Calculated properties

| crystal | space group | case | theory | result |
|---|---|---|---|---|
| Ge2SbTe4 | C2/m | (110) surface, 3.9 Å film | LDA | calculated E_gap 0.00 eV |
| ZrNi₂Sn | P6₃/mmc, No. 194 | - | HSE06 | DOS within ~0.2 eV of E_F 0.522 states/eV per atom |
| Ca9In3O2 | P-3m1 | Ge substituting for In (site 2 of 2), 1 in 6 | r2SCAN | DOS within ~0.4 eV of E_F 0.595 states/eV per atom |
| Co₈AlB₃ | P422, No. 89 | - | r2SCAN | atomic volume 9.4 Å^3/atom |